First-principles data

| Compound | Space group | Theory | Result |
|---|---|---|---|
| monoclinic Ti6NiN3 | No. 11 | r2SCAN | Fermi-level DOS projected onto Ni 3d orbitals (per eV per Ni atom) 0.63; Fermi-level DOS projected onto Ti 3d orbitals (per eV per Ti atom) 0.66; Fermi-level DOS projected onto N 2p orbitals (per eV per N atom) 0.043 |
| Mg2PdSn2 | C2/m | r2SCAN | Fermi-level DOS projected onto Pd 4d orbitals (per eV per Pd atom) 0.16; Fermi-level DOS projected onto Sn 5s orbitals (per eV per Sn atom) 0.045; Fermi-level DOS projected onto Sn 5p orbitals (per eV per Sn atom) 0.35 |
| orthorhombic Al4Ga2La | No. 65 | r2SCAN | Fermi-level DOS projected onto La 5d orbitals (per eV per La atom) 0.70; Fermi-level DOS projected onto La 4f orbitals (per eV per La atom) 0.14; Fermi-level DOS projected onto Ga 4s orbitals (per eV per Ga atom) 0.042; Fermi-level DOS projected onto Ga 4p orbitals (per eV per Ga atom) 0.39; Fermi-level DOS projected onto Al 3p orbitals (per eV per Al atom) 0.25 |
| rhombohedral PtBa2Si | No. 160 | r²SCAN+rVV10 | Fermi-level DOS projected onto Ba 5d orbitals (per eV per Ba atom) 0.67; Fermi-level DOS projected onto Pt 5d orbitals (per eV per Pt atom) 0.39; Fermi-level DOS projected onto Si 3p orbitals (per eV per Si atom) 0.77 |
| orthorhombic Cu3Sr2P4 | No. 72 | r2SCAN | Fermi-level DOS projected onto Sr 4d orbitals (per eV per Sr atom) 0.092; Fermi-level DOS projected onto Cu 3d orbitals (per eV per Cu atom) 0.14; Fermi-level DOS projected onto P 3p orbitals (per eV per P atom) 0.33 |
| hexagonal Ag3Sc5 | No. 193 | r2SCAN | Fermi-level DOS projected onto Sc 3d orbitals (per eV per Sc atom) 1.56; Fermi-level DOS projected onto Ag 4d orbitals (per eV per Ag atom) 0.057 |
| orthorhombic IrPtBa2N2 | No. 47 | r2SCAN | Fermi-level DOS projected onto Ba 5d orbitals (per eV per Ba atom) 0.18; Fermi-level DOS projected onto Pt 5d orbitals (per eV per Pt atom) 0.33; Fermi-level DOS projected onto Ir 5d orbitals (per eV per Ir atom) 0.40; Fermi-level DOS projected onto N 2p orbitals (per eV per N atom) 0.25 |
| monoclinic La4CO2S | No. 10 | r2SCAN | Fermi-level DOS projected onto La 5d orbitals (per eV per La atom) 0.50; Fermi-level DOS projected onto La 4f orbitals (per eV per La atom) 0.094; Fermi-level DOS projected onto C 2p orbitals (per eV per C atom) 0.13; Fermi-level DOS projected onto O 2p orbitals (per eV per O atom) 0.050; Fermi-level DOS projected onto S 3p orbitals (per eV per S atom) 0.041 |